| Formula | Case | Method | Remark | Excess energy per surface area (mean of both faces, relative to the crystal) [J/m²] | Energy relative to the bulk monoclinic (P21/c) phase [meV per cation] |
|---|---|---|---|---|---|
| a free-standing (001) film of 12 cation layers cut from polar orthorhombic (Pca21) ZrO2 | polar axis c, bare, faces named by its polarization as cut | one-shot HSE06 on r²SCAN+rVV10 orbitals and geometries | not checked against measurements; the film left that phase as it relaxed, and what it became depends on the search | 1.439 | 262.2 |